Computed values

formula; system; method; remark; result
gaseous Ta(NH2)2; name: diamidotantalum; ωB97M-V//ωB97X-D3(BJ); -; energy of the relaxed anion relative to the anion at the neutral geometry -0.09 eV
amorphous In-Ga-Zn oxide (In:Ga:Zn = 10:1:1); "O atom (bonded to 2 In, 1 Ga and 1 Zn; 3.53 Å from the defect) at interstitial H (charge +1; as a hydroxyl; nearest metals Ga at 2.4 Å, In at 2.6 Å, In at 2.9 Å, In at 3.1 Å and In at 3.3 Å)"; r2SCAN meta-GGA; "not checked against measurements; a learned potential made the glass; includes a lasting rearrangement of the glass; without the cell's charged background, about 0.2 eV higher per unit of positive charge; with the core hole its sign may differ"; "initial-state contribution to the O 1s binding energy shift from the average over O atoms in the defect-free film 0.22 eV; defect-induced initial-state shift in the O 1s binding energy of the same atom 0.02 eV"
appearance of F⁺ from gaseous SiFCl₂ under electron impact (co-products: SiCl₂ + 2 e⁻); -; B2GP-PLYP-D3(BJ)//ωB97X-D3(BJ); not checked against measurements; reaction threshold energy from thermochemistry at 0 K 22.01 eV
amorphous Ga2O3; Ga atom (bonded to 5 O at 1.92 to 2.06 Å), defect-free, quenched sample 2; LAK on r²SCAN geometries; "such values missed their lab check; a learned potential made the glass; the sign means little, as η is near 1"; ⁷¹Ga quadrupole coupling C_Q (eQV_zz/h) 11.9 MHz